DFT results

orthorhombic HNaO, (001) biaxial strain, ε = +3%; r2SCAN meta-GGA; electron effective mass m*: 0.52 m₀
CGe2SeTe5 (P3m1); r²SCAN+rVV10; calculated energy gap: 0.00 eV
CuKNa2O2 (I4mm); MACE-MPA-0 (machine-learned potential); Hill shear modulus: 7.86 GPa; Hill Young's modulus E_H: 22.05 GPa; elastic stiffness constant C11: 69.07 GPa; elastic stiffness constant C12: 16.34 GPa; elastic stiffness constant C13: 29.47 GPa; elastic stiffness constant C33: 52.56 GPa
MoO12W3 (Amm2); PET-MAD-S 1.6 (machine-learned potential) (remark: without LO-TO splitting); highest Γ-point phonon frequency: 1021 cm^-1
γ''-FeN, under biaxial strain of +2.4% in the (001) plane, other dimensions fixed; GGA-PBEsol; D(E) averaged from about 0.2 eV below to about 0.2 eV above E_F: 0.684 states/eV per atom; average Fermi velocity: 3.537 10⁵ m/s; ΔE vs. the undeformed cell: 19.64 meV per atom; avg. in-plane stress (+ = tension): 13.76 GPa
TlNaCl2 (P4/mmm); GGA-PBEsol; electron effective mass m*: 0.53 m₀
Pb5HgS6 (P-6m2); GGA-PBE (remark: doubtful: the gap is so narrow that the bands may be inverted); direction-averaged hole mass m_h (harmonic mean): 0.252 m₀
BrIn2Sb (P-6m2), at p = 1.5 GPa; PBE+D3(BJ); D(E) averaged from about 0.2 eV below to about 0.2 eV above E_F: 0.329 states/eV per atom
Cl3Zr (P63/mcm), under biaxial strain of -3.6% in the (10-10) plane, other dimensions fixed; rev-vdW-DF2; calculated energy gap: 0.00 eV
V3Co4NiSi4 (Pm), -2.4% biaxial strain in the (001) plane; WC; D(E) averaged from about 0.4 eV below to about 0.4 eV above E_F: 0.915 states/eV per atom; DOS spin polarization near E_F: 4.46 %; maximum spin magnetic moment on a single atom: 0.782 Bohr magnetons
CdHg4S5 (R3m); BLYP; atomic volume: 28.7 Å^3/atom
HfRe (P-6m2), in the HfMn lattice; GGA-PBE; D(E) averaged from about 0.4 eV below to about 0.4 eV above E_F: 1.131 states/eV per atom